Simulation summary

Ta2NbMo5 [I4/mmm, No. 139], (100)-oriented surface, 6.7 Å film
functional: SevenNet-l3i5 (machine-learned potential)
surface energy: 2.3 J/m²

Au3Ag4Sn2 [C2/m]
functional: r²SCAN
density of states within about 0.2 eV of the Fermi level: 0.320 states/eV per atom

Zr2NbAu [P4/mmm, No. 123]
functional: LDA
density of states within about 0.2 eV of the Fermi level: 1.011 states/eV per atom
mean Fermi velocity: 3.699 10⁵ m/s

Ga5AlSb6 [Pmm2, No. 25], V_Sb⁰ center (site 1 of 4), 24-atom cell, from the pure elements
functional: GGA-PBEsol
remark: doubtful
formation energy: 2.8 eV

MnSbTe [P3m1, No. 156], nanosheet, 1 layer
functional: LDA
density of states within about 0.2 eV of the Fermi level: 0.583 states/eV per atom
spin polarisation near the Fermi level: -11.19 %
largest spin moment on one atom: 2.830 μB

Ti2CrCo [Fm-3m, No. 225], Mn_Ti center, 1 in 16
functional: MACE-MPA-0 (machine-learned potential)
substitution energy: 0.2 eV

Sc5CN4 [I4/m, No. 87], (110)-oriented surface, 10.1 Å film
functional: HSE
density of states within about 0.2 eV of the Fermi level: 0.210 states/eV per atom

TaFePd14 [P4/mmm], neutral Pd vacancy (site 5 of 5), 32-atom cell
functional: r²SCAN
density of states within about 0.4 eV of the Fermi level: 0.853 states/eV per atom
spin polarisation near the Fermi level: -13.96 %
net spin moment of the cell: 9.075 μB
largest spin moment on one atom: 3.527 μB

Pd8SbTe2 [C2/m, No. 12]
functional: r²SCAN
lattice constant a: 15.24 Å
lattice constant b: 4.170 Å
lattice constant c: 6.266 Å
density: 10.75 g/cm³
mean distance to the nearest neighbour: 2.685 Å
β of the conventional cell: 107.6 °

Sr2Ti2Bi2OF2 [I4/mmm, No. 139], (100)-oriented surface, 6.1 Å film
functional: BEEF-vdW
remark: doubtful
density of states within about 0.2 eV of the Fermi level: 0.481 states/eV per atom

BaAuAl6 [P4/mmm, No. 123]
functional: r²SCAN+SOC
density of states within about 0.4 eV of the Fermi level: 0.241 states/eV per atom

SrMgS2O8 [R-3]
functional: HSE
calculated widest gap near the Fermi level: 8.114 eV
calculated gap between filled and empty levels: 8.114 eV

CsIn5S8 [C2/m, No. 12], V_In⁰ center (site 2 of 3), 28-atom cell, from the pure elements
functional: MACE-MPA-0 (machine-learned potential)
formation energy: 3.4 eV

Sc3Zn4Si2 [P-62m, No. 189], (10-10)-oriented surface, 16.7 Å film
functional: LDA
density of states within about 0.2 eV of the Fermi level: 0.396 states/eV per atom

In6GaAs5Sb2 [Cm], Al substituting for In (site 1 of 6), 1 in 18
functional: PBEsol0+SOC
calculated widest gap near the Fermi level: 0.935 eV
calculated gap between filled and empty levels: 0.935 eV

WMoTe4 [P-6m2], Br substituting for Te (next to 3 Mo), 1 in 16
functional: rev-vdW-DF2
substitution energy: 0.2 eV